Computed values

hydroxylated monoclinic ZrO2(-111), with 4.5 bridging OH per nm², C atom (in C10H10ClHf; bonded to H, 2 C and Hf; one of 10 alike) of reacted HfCp2Cl2 (split into C10H10ClHf (on O) and Cl (on Zr)), coverage 0.75 per nm² by r2SCAN ΔSCF on r2SCAN+rVV10 geometries (remark: its lab check passed, but had no case like this; other products may be lower) -> EB(C 1s) (adsorbate-free surface E_vac = 0, calibrated to one experimental line) 289.94 eV
Ru(0001) surface with a 1/4 ML p(2×2) oxygen adlayer in hcp hollow sites, C atom (in CH3Zn; bonded to 3 H and Zn) of reacted ZnMe2 (split into CH3Zn (on Ru) and CH3 (on Ru)), adsorbed at an areal density of 0.99/nm² by r2SCAN ΔSCF on r2SCAN+rVV10 geometries (remark: its lab check passed, but had no case like this; other products may be lower) -> C 1s BE (vs. EF, one-point calibration to experiment) 282.85 eV
a-Al₂O₃ with F coverage of 7.2 nm⁻², C atom (bonded to 3 H and Si; C-Si 1.85 Å) of intact adsorbed SiMe2(NMe2)2, adsorbed at an areal density of 0.90/nm² by HSE06 ΔSCF on r2SCAN+rVV10 geometries (remark: its lab check passed, but had no case like this; one small patch, and a learned potential made the glass; the surface is metastable, as it has a lower form) -> EB(C 1s) (adsorbate-free surface E_vac = 0, calibrated to one experimental line) 291.26 eV
Si(100)-(2×1) with every dimer capped by one OH and one H, the OH groups aligned on one side of the row, C atom (in a molecule with no bond to the surface; bonded to H, 2 C and Hf; one of 5 alike) of intact adsorbed HfCp(NMe2)3, adsorbed at an areal density of 0.85/nm² by r2SCAN ΔSCF on r2SCAN+rVV10 geometries (remark: its lab check passed, but had no case like this; the surface is metastable, as it has a lower form) -> EB(C 1s) (adsorbate-free surface E_vac = 0, calibrated to one experimental line) 289.70 eV
bare Co(0001), C atom (bonded to H and 2 C, and to 2 Co of the surface) of intact adsorbed CoCp2, coverage 1.19 per nm² by r2SCAN ΔSCF on r2SCAN+rVV10 geometries (remark: its lab check passed, but had no case like this; partly dissociated, with a bond stretched by over 18%; at best metastable, as a reacted form is lower) -> C 1s BE (vs. EF, one-point calibration to experiment) 284.57 eV
hydroxylated (001) surface of anatase TiO₂ with 4.7 terminal OH groups per nm², C atom (in C2H7O3Ti; bonded to 3 H and O; one of 2 alike) of the adsorbed product of the step O-Ti(OMe)3* + H2O → O-Ti(OH)(OMe)2* + MeOH (earlier: Ti(OMe)4 monomer binds at O-H and loses OMe as MeOH), adsorbed at an areal density of 0.78/nm² by HSE06 ΔSCF on r2SCAN+rVV10 geometries (remark: its lab check passed, but had no case like this; the real surface's full reconstruction is left out; the product may have lower forms) -> EB(C 1s) (adsorbate-free surface E_vac = 0, calibrated to one experimental line) 291.66 eV
(101) face of alpha-cristobalite SiO₂ carrying 4.9 hydroxyls per square nanometre as single silanols, C atom (in C2H5OSb; bonded to 2 H, O and C) of the adsorbed product of the step O-Sb(OEt)2* + H → O-Sb(OEt)* + EtOH (earlier: Sb(OEt)3 binds at O-H and loses OEt as EtOH), adsorbed at an areal density of 0.61/nm² by r2SCAN ΔSCF on r2SCAN+rVV10 geometries (remark: its lab check passed, but had no case like this; the product may have lower forms; less sure, as electrons probably drifted into a level that the hole pulls down) -> EB(C 1s) (adsorbate-free surface E_vac = 0, calibrated to one experimental line) 291.46 eV
amorphous HfO2 with 6.7 F per nm², C atom (bonded to H, O and 2 C) of intact adsorbed iPrOH, coverage 0.84 per nm² by HSE06 ΔSCF on r2SCAN+rVV10 geometries (remark: its lab check passed, but had no case like this; one small patch, and a learned potential made the glass; the surface is metastable, as it has a lower form; a bond of the surface opens) -> EB(C 1s) (adsorbate-free surface E_vac = 0, calibrated to one experimental line) 292.65 eV